Calculated properties

At the HSE06 level, the complex formed by an Al-on-Mg substitution and a Sc-on-Mg substitution (Al_Mg–Sc_Mg) in MgO (charge +1, spin 1/2, about C2v symmetry, nucleus: O with 5 Mg at 2.03 to 2.12 Å and 1 Sc at 2.20 Å, 2.2 Å from the atom with the most spin, mean of 2 alike) shows a principal component of A(¹⁷O) with the smallest absolute value of -5.13 MHz, a ¹⁷O HFC principal value Aii (second largest in magnitude) of -5.33 MHz, a principal component of A(¹⁷O) with the largest absolute value of -19.1 MHz and a core-polarization contribution to the ¹⁷O isotropic hyperfine coupling constant of 2.34 MHz.
At the HSE06 level, the complex formed by a N-on-O substitution and a vacant O site (N_O–Va_O) in hexagonal La2O3 (charge 0, spin 1/2, on the O site with 6 La at a mean 2.73 Å and the O site with 4 La at a mean 2.39 Å, about Cs symmetry, nucleus: O with 4 La at 2.30 to 2.45 Å, 2.3 Å from the atom with the most spin) shows a principal component of A(¹⁷O) with the smallest absolute value of -3.96 MHz, a ¹⁷O HFC principal value Aii (second largest in magnitude) of -4.01 MHz, a principal component of A(¹⁷O) with the largest absolute value of -6.13 MHz and a core-polarization contribution to the ¹⁷O isotropic hyperfine coupling constant of 0.44 MHz.
At the HSE06 level, the complex formed by a C-on-O substitution and a Lu-on-Hf substitution (C_O–Lu_Hf) in monoclinic HfO2 (charge 0, spin 1/2, on the O site with 3 Hf at a mean 2.08 Å, about C1 symmetry, nucleus: O with 3 Hf at 2.04 to 2.13 Å, 2.72 Å from the atom with the most spin) shows a principal component of A(¹⁷O) with the smallest absolute value of -4.82 MHz, a ¹⁷O HFC principal value Aii (second largest in magnitude) of -5.16 MHz, a principal component of A(¹⁷O) with the largest absolute value of -17.7 MHz and a core-polarization contribution to the ¹⁷O isotropic hyperfine coupling constant of 3.23 MHz.
According to HSE06, W on Hf's site next to a vacancy of Hf in HfZrO4 (Pc) (polar orthorhombic phase, Hf and Zr in alternate (001) planes, charge -3, spin 1/2, about C1 symmetry, nucleus: O with 1 W at 2.07 Å, 2 Zr at 2.16 to 2.35 Å and 1 Hf at 2.29 Å, 2.07 Å from the atom with the most spin) has a principal component of A(¹⁷O) with the smallest absolute value of 5.15 MHz, a ¹⁷O HFC principal value Aii (second largest in magnitude) of 6.73 MHz, a principal component of A(¹⁷O) with the largest absolute value of -8.66 MHz and a core-polarization contribution to the ¹⁷O isotropic hyperfine coupling constant of 2.11 MHz.
According to HSE06, a Cr-on-Zr substitution (Cr_Zr) in monoclinic ZrO2 (charge -2, spin 2, about C1 symmetry, nucleus: O with 1 Cr at 2.12 Å and 3 Zr at 2.14 to 2.25 Å, 2.12 Å from the atom with the most spin) has a principal component of A(¹⁷O) with the smallest absolute value of -0.11 MHz, a ¹⁷O HFC principal value Aii (second largest in magnitude) of 1.27 MHz, a principal component of A(¹⁷O) with the largest absolute value of 2.11 MHz and a core-polarization contribution to the ¹⁷O isotropic hyperfine coupling constant of -0.11 MHz.
According to HSE06, the complex formed by a Ga-on-Sn substitution and a Sb-on-Sn substitution (Ga_Sn–Sb_Sn) in rutile SnO2 (P4_2/mnm) (charge +1, spin 1/2, about Cs symmetry, nucleus: O with 1 Ga at 2.16 Å and 2 Sn at 2.18 to 2.21 Å, with the most spin) has a principal component of A(¹⁷O) with the smallest absolute value of 78.2 MHz, a ¹⁷O HFC principal value Aii (second largest in magnitude) of 79.0 MHz, a principal component of A(¹⁷O) with the largest absolute value of -316 MHz and a core-polarization contribution to the ¹⁷O isotropic hyperfine coupling constant of 114 MHz.
According to HSE06, an interstitial Ag atom (Ag_i) in α-Al2O3 (R-3c) (charge 0, spin 1/2, about C3 symmetry, nucleus: O with 4 Al at 1.80 to 2.00 Å, 4.42 Å from the atom with the most spin, mean of 3 alike) (remark: this charge is never the stable one) has a principal component of A(¹⁷O) with the smallest absolute value of -8.17 MHz, a ¹⁷O HFC principal value Aii (second largest in magnitude) of -8.24 MHz, a principal component of A(¹⁷O) with the largest absolute value of -10.2 MHz and a core-polarization contribution to the ¹⁷O isotropic hyperfine coupling constant of 0.27 MHz.
According to HSE06, C on O's site next to Li on Ga's site in β-Ga2O3 (C2/m) (charge +1, spin 1/2, on the Ga site with 6 O at a mean 2.00 Å and the O site with 4 Ga at a mean 2.01 Å, about Cs symmetry, nucleus: O with 1 C at 1.39 Å and 1 Ga at 1.90 Å, 1.39 Å from the atom with the most spin, mean of 2 alike) (remark: this charge is never the stable one) has a principal component of A(¹⁷O) with the smallest absolute value of -6.17 MHz, a ¹⁷O HFC principal value Aii (second largest in magnitude) of -8.40 MHz, a principal component of A(¹⁷O) with the largest absolute value of -55.5 MHz and a core-polarization contribution to the ¹⁷O isotropic hyperfine coupling constant of 11.3 MHz.
At the HSE06 level, a Re-on-Ti substitution (Re_Ti) in rutile TiO2 (charge 0, spin 3/2, about D2h symmetry, nucleus: O with 3 Ti at 1.92 to 2.00 Å, 4.62 Å from the atom with the most spin, mean of 4 alike) shows a principal component of A(¹⁷O) with the smallest absolute value of 0.03 MHz, a ¹⁷O HFC principal value Aii (second largest in magnitude) of -0.06 MHz, a principal component of A(¹⁷O) with the largest absolute value of -0.51 MHz and a core-polarization contribution to the ¹⁷O isotropic hyperfine coupling constant of 0.04 MHz.
At the HSE06 level, a Rh-on-Ga substitution (Rh_Ga) in InGaZnO4 (P2/m) (Ga and Zn ordered in rows, charge -1, spin 1/2, about Cs symmetry, nucleus: O with 1 Ga at 1.81 Å, 2 Zn at 1.95 to 2.19 Å and 1 Rh at 2.09 Å, 2.09 Å from the atom with the most spin, mean of 2 alike) shows a principal component of A(¹⁷O) with the smallest absolute value of 2.75 MHz, a ¹⁷O HFC principal value Aii (second largest in magnitude) of 4.71 MHz, a principal component of A(¹⁷O) with the largest absolute value of -11.8 MHz and a core-polarization contribution to the ¹⁷O isotropic hyperfine coupling constant of 2.79 MHz.
At the HSE06 level, the complex formed by an Al-on-Y substitution and a N-on-O substitution (Al_Y–N_O) in bixbyite Y2O3 (charge 0, spin 1/2, on the Y site with 6 O at a mean 2.28 Å, about C1 symmetry, nucleus: O with 1 Al at 1.85 Å and 3 Y at 2.33 to 2.41 Å, 2.9 Å from the atom with the most spin) shows a principal component of A(¹⁷O) with the smallest absolute value of -2.24 MHz, a ¹⁷O HFC principal value Aii (second largest in magnitude) of -2.28 MHz, a principal component of A(¹⁷O) with the largest absolute value of -12.1 MHz and a core-polarization contribution to the ¹⁷O isotropic hyperfine coupling constant of 2.51 MHz.
At the HSE06 level, the complex formed by an Al-on-Si substitution and a Si-on-Hf antisite defect (Al_Si–Si_Hf) in hafnon (HfSiO4) (charge 0, spin 1/2, about C1 symmetry, nucleus: O with 1 Si at 1.63 Å and 2 Hf at 2.13 to 2.24 Å, 4.92 Å from the atom with the most spin) (remark: a lower, rearranged state exists) shows a principal component of A(¹⁷O) with the smallest absolute value of -0.45 MHz, a ¹⁷O HFC principal value Aii (second largest in magnitude) of -0.58 MHz, a principal component of A(¹⁷O) with the largest absolute value of -9.37 MHz and a core-polarization contribution to the ¹⁷O isotropic hyperfine coupling constant of 2.30 MHz.
At the HSE06 level, the complex formed by a Zr-on-Si substitution and an interstitial F atom (Zr_Si–F_i) in α-quartz SiO2 (P3_221) (charge 0, spin 1/2, about C1 symmetry, nucleus: O with 2 Si at 1.61 Å, 2.42 Å from the atom with the most spin) shows a principal component of A(¹⁷O) with the smallest absolute value of 1.50 MHz, a ¹⁷O HFC principal value Aii (second largest in magnitude) of 1.67 MHz, a principal component of A(¹⁷O) with the largest absolute value of -23.3 MHz and a core-polarization contribution to the ¹⁷O isotropic hyperfine coupling constant of 6.58 MHz.
According to HSE06, Ag on Zn's site next to Al on Zn's site in wurtzite ZnO (P63mc) (charge +1, spin 1/2, about C1 symmetry, nucleus: O with 3 Zn at 1.97 to 1.99 Å and 1 Ag at 2.12 Å, 2.12 Å from the atom with the most spin) has a principal component of A(¹⁷O) with the smallest absolute value of -6.11 MHz, a ¹⁷O HFC principal value Aii (second largest in magnitude) of -6.23 MHz, a principal component of A(¹⁷O) with the largest absolute value of -139 MHz and a core-polarization contribution to the ¹⁷O isotropic hyperfine coupling constant of 38.4 MHz.
According to HSE06, Al on Ge's site next to N on O's site in alpha-quartz GeO2 (P3121) (charge 0, spin 1, about C1 symmetry, nucleus: O with 1 Al at 1.71 Å and 1 Ge at 1.72 Å, 2.76 Å from the atom with the most spin) has a principal component of A(¹⁷O) with the smallest absolute value of -1.59 MHz, a ¹⁷O HFC principal value Aii (second largest in magnitude) of -2.06 MHz, a principal component of A(¹⁷O) with the largest absolute value of -14.3 MHz and a core-polarization contribution to the ¹⁷O isotropic hyperfine coupling constant of 3.44 MHz.